Interstitial Sb in NiSi (space group Pnma) was studied in optB86b-vdW on r²SCAN geometries (remark: not checked against measurements; it pushes an atom of Si off its site), where its E_sol(Sb) vs. bulk Sb equals 4.57 eV. Within DD-PBE0 on r²SCAN geometries, Ir_i in amorphous Si2N2O (total charge +3, EF halfway between the band edges, sample mean over cells with the metal at each cell's lowest-energy site) (remark: not checked against measurements; a learned potential made the glass; the guest binds to a flaw of the glass in some cells) is found to have a solution energy with a gas-phase Ir atom as reference of 1.57 eV.